- ordered Sn0.75Ge0.25O2 (Immm, orthorhombic): HSE06@PBE theoretical band gap Eg 2.78 eV
- ordered Sc0.75In0.25N (R-3m, rhombohedral): DFT (LDA) theoretical band gap Eg 0.34 eV
- SiO2 (Pna21), +3% biaxial strain in the (001) plane: HSE06@PBE theoretical band gap Eg 7.21 eV [lab value: unstrained SiO2 (quartz, P3121): band gap 9.0 eV (approximate)]
- GdScTe2 (R-3m, rhombohedral), uniaxial strain ε = -1.6% along [1-100]: DFT-PBE theoretical band gap Eg 0.00 eV
- Si5C3 (Pm), -1% uniaxial strain along [100]: rev-vdW-DF2 theoretical band gap Eg 0.00 eV
- GaB2N2As (Cm, monoclinic), biaxial ε∥ = +2.4%, (001) plane: PBE0@PBE theoretical band gap Eg 2.26 eV
- zinc-blende MgSe (F-43m), on the lattice of AgSe: DFT-PBE theoretical band gap Eg 2.61 eV [lab value: unstrained MgSe (zinc blende, F-43m): band gap 4.05 eV (300 K)]
- ordered Mg0.25Zn0.75S0.5Se0.5 (Pm, monoclinic), shear strain of +2.4% between the [001] and [100] directions: HSE06+D3(BJ) theoretical band gap Eg 2.71 eV
- SnSiO4 (Ima2): revTPSS theoretical band gap Eg 2.76 eV
- ordered In0.4Al0.4Ga0.2P (C2, monoclinic): HSE06@PBE theoretical band gap Eg 2.35 eV
- w-boron nitride, uniaxial strain ε = +3% along [11-20]: HSE06@PBE theoretical band gap Eg 6.57 eV [lab value: unstrained BN (hexagonal, P63/mmc): band gap 5.96 eV (quasi-direct)]
- Nb6CoCu (Pm-3), +0.8% uniaxial strain along [001]: DFT-r2SCAN theoretical band gap Eg 0.00 eV